Simulation summary

Formula	Symmetry	Functional	Remark	Formation energy from the elements [eV atom⁻¹]
Mg$_{4}$Ag$_{2}$Au$_{4}$InHg	P2/m, monoclinic	r2SCAN+SOC	doubtful: it includes the strain energy of another functional's geometry	-0.39
Al$_{5}$P$_{3}$As$_{2}$	C2, monoclinic	LDA	doubtful: it includes the strain energy of another functional's geometry	-0.55
SrCa$_{2}$Ga	P4/mmm, tetragonal	PBEsol	-	-0.20
Mn$_{2}$Co$_{2}$Ni$_{2}$Au$_{2}$N	Fmmm, orthorhombic	LDA	doubtful: it includes the strain energy of another functional's geometry	-0.04
KMgSbBr$_{4}$Cl$_{2}$	C2, monoclinic	PBEsol	-	-1.38
Zr$_{8}$Ni$_{2}$AlGa	P422, tetragonal	PBEsol	-	-0.36
RbLiBr2	Immm	r2SCAN+rVV10	doubtful: it includes the strain energy of another functional's geometry	-2.01
Zr$_{3}$TaTe$_{8}$	R-3m, rhombohedral	optPBE-vdW	doubtful: it includes the strain energy of another functional's geometry	-0.73
Sn$_{2}$SiGeO$_{8}$	I-4m2, tetragonal	r2SCAN	-	-2.02
InGaSSe	Pmn2$_{1}$, orthorhombic	PBEsol	-	-0.51
Rb$_{2}$PdCl$_{3}$I	Amm2, orthorhombic	PBEsol	-	-1.36
SrZn$_{4}$Ge$_{3}$	P4/mmm, tetragonal	r2SCAN	-	-0.24
Ba3Au4	Immm	r2SCAN	-	-0.80
BaNi$_{2}$Ge	R-3m, rhombohedral	r2SCAN	-	-0.38
Sc$_{2}$Cu$_{2}$Bi	P4/mbm, tetragonal	MACE-MPA-0 (machine-learned potential)	-	-0.37
Mo$_{2}$Ir$_{3}$Pt$_{3}$	Pm, monoclinic	PBEsol	-	-0.24